First-principles data

When substitutional Be on the Si site adjacent to substitutional B on the C site in 4H-CSi (4H polytype, charge 0, spin 1/2, on the hexagonal site of Si and the quasi-cubic site of C, about Cs symmetry, nucleus: B with 3 Si at 1.93 to 1.96 Å, part of the defect and with the most spin) is calculated with HSE06 (remark: this charge is never the stable one; probably depends on the cell's size; in a test radical the isotropic part was over 25% off the all-electron value), the ¹¹B Fermi contact term A<sub>iso</sub> is -0.22 MHz and the ¹¹B anisotropic hyperfine constant b (A∥ = a + 2b) is 12.2 MHz.
When AlSb (space group F-43m) doped with S to 1.1×10²¹ cm⁻³ (6.25% substitution of Sb) (ordered neutral dopants, r2SCAN+rVV10 lattice parameters of the pristine host, spin-orbit coupling neglected) is calculated with TASK on r2SCAN geometries (remark: not checked against measurements; dopant states pin the Fermi level, so the carrier count is an estimate), the S character of the CBM is 11 % and the CBM spin splitting (minority − majority) is 0.174 eV.